a mean-field microkinetic model on RPBE//rev-vdW-DF2 (worse than guessing on published processes) predicts that thermal ALD of Rh on Rh(100) from Rh(acac)(CO)2, then HCOOH (doses: 10 Pa for 2 s then 100 Pa for 10 s, with 5 s purges, acac: acetylacetonate) (remark: this model missed its lab check; the model has no sink for the precursor's carbon, so any that stays limits growth; saturation is unsure, as dense layers rebuild the surface; no growth of Rh, with solid C favoured; that may be false, as this functional puts deposition too far uphill) has a net Rh atom uptake per ALD cycle at 100 °C of 0.00 atoms/nm², a net Rh atom uptake per ALD cycle at 200 °C of 0.00 atoms/nm², a net Rh atom uptake per ALD cycle at 300 °C of 0.00 atoms/nm² and a net Rh atom uptake per ALD cycle at 400 °C of 0.024 atoms/nm².

TASK predicts that Zn on Hf's site near the interface of amorphous HfO2 on amorphous InGaZnO4 (2.6 Å into the amorphous HfO2 from interface 2, at a site bonded to 6 O) (remark: one site in one model; a metastable level in HSE06; the glass itself may hold the carrier; the same calculation in HSE06 missed its lab check) has an E_t − E_v (-1/-2), a-InGaZnO₄ of 0.71 eV.